Simulation summary

Ba3Ca2F6Sr in #12 | SG4 | calculated bandgap energy: 0.0 eV
Hf2MoP5Ta2 in #187 | LDA+SOC | electronic DOS in a window of about ±0.2 eV centered on the Fermi energy: 0.603 states/eV per atom
Fe2Si in P-3m1, +1% biaxial strain in the (0001) plane | hybrid DFT (HSE06) (remark: doubtful: the cells may be in different spin or electronic states, so their differences needn't come from the stated change; without LO-TO splitting) | highest-frequency Γ mode without LO–TO splitting: 332 cm^-1
In2LaPdSi in #44 | DFT-PBEsol | enthalpy of formation: -0.6 eV atom⁻¹